compound  symmetry  case  method  result  expt.
Mo2Ru  Fm-3m  -  PBE  density 9.123 g/cm^3; mean NN distance 2.587 angstrom; a-axis length 5.975 angstrom; mean Ru-site bond distance (CN = 8) 2.587 angstrom  -
Ga₅BAs₆  P3m1, No. 156  -  PBEsol  density 5.211 g/cm^3; mean NN distance 2.361 angstrom; a-axis length 3.925 angstrom; c lattice constant 19.32 angstrom; mean B-site bond distance (CN = 4) 2.277 angstrom  -
ordered ZrS₁.₅Se₀.₅  P6̄m2, No. 187  -  PBE+D3(BJ)  density 4.441 g/cm^3; mean NN distance 2.595 angstrom; a-axis length 3.571 angstrom; c lattice constant 24.21 angstrom; mean Zr-site bond distance (CN = 6) 2.608 angstrom  -
ScHfCo2  Pm-3m  -  PBE  density 9.066 g/cm^3; mean NN distance 2.701 angstrom; a-axis length 6.300 angstrom  -
hafnium telluride HfTe₂  P3̄m1, No. 164  -  PBE+D3(BJ)  density 8.402 g/cm^3; mean NN distance 2.870 angstrom; a-axis length 3.882 angstrom; c lattice constant 6.567 angstrom; mean Hf-site bond distance (CN = 6) 2.870 angstrom  a = 3.951, c = 6.659 Å (CdI2 type)
In2AlGaS6  P-6m2  -  PBEsol  density 4.171 g/cm^3; mean NN distance 2.429 angstrom; a-axis length 3.948 angstrom; c lattice constant 15.30 angstrom; average distance from the S site to its first coordination shell 2.465 angstrom  -
Ga5Al3N3As5  P3m1  -  LDA  density 4.999 g/cm^3; mean NN distance 2.149 angstrom; a-axis length 3.667 angstrom; c lattice constant 24.13 angstrom; mean N-site bond distance (CN = 4) 2.096 angstrom  -
intermetallic PdNiCu₄Ga₄  P4mm, No. 99  -  PBEsol  density 8.937 g/cm^3; mean NN distance 2.545 angstrom; a-axis length 3.056 angstrom; c lattice constant 13.89 angstrom; mean Pd-site bond distance (CN = 14) 2.805 angstrom  -
Cu  Fm3̄m, No. 225  -  r2SCAN  density 9.127 g/cm^3; mean NN distance 2.538 angstrom; a-axis length 3.589 angstrom; mean Cu-site bond distance (CN = 12) 2.538 angstrom  density = 8.93 g/cm³ (cubic, 298 K), a = 3.61 Å (fcc, 298 K)
intermetallic AuAg  Imma, No. 74  -  PBE  density 14.20 g/cm^3; mean NN distance 2.930 angstrom; a-axis length 5.874 angstrom; lattice parameter b 8.267 angstrom; c lattice constant 5.875 angstrom  -
titanium gallium aluminum antimonide TiGaAl₂Sb₄  P4̄m2, No. 115  -  PBE  density 4.465 g/cm^3; mean NN distance 2.702 angstrom; a-axis length 4.390 angstrom; c lattice constant 12.71 angstrom; mean Ti-site bond distance (CN = 4) 2.749 angstrom  -
Cs₂AgSbF₆  Fm3̄m, No. 225  -  PBEsol  density 5.186 g/cm^3; mean NN distance 2.428 angstrom; a-axis length 9.208 angstrom; mean F-site bond distance (CN = 2) 2.302 angstrom  -
ZnIn2S4  I-4  -  PBEsol  density 4.301 g/cm^3; mean NN distance 2.374 angstrom; a-axis length 5.434 angstrom; c lattice constant 11.07 angstrom; mean S-site bond distance (CN = 3) 2.426 angstrom  ZnIn2S4 ((III)a layered polytype, R3m): density = 4.42 g/cm³
GeIn  Pm3̄m, No. 221  -  PBEsol  density 7.133 g/cm^3; mean NN distance 3.049 angstrom; a-axis length 3.521 angstrom; mean Ge-site bond distance (CN = 8) 3.049 angstrom  -
ordered InSb₀.₅As₀.₅  P4̄m2, No. 115  P-4m2 order with 22% unlike pairs  PBE  density 5.421 g/cm^3; mean NN distance 2.758 angstrom; a-axis length 4.528 angstrom; c lattice constant 19.11 angstrom  -
pyrochlore Y2Hf2O7  Fd-3m  +2% uniaxial strain along [001]  r2SCAN  density 7.484 g/cm^3; mean NN distance 2.118 angstrom; shortest bond length from O to its first coordination sphere 2.060 angstrom; distance from O to its farthest first-shell neighbor 2.267 angstrom; average strain perpendicular to the loading direction -0.484 %  -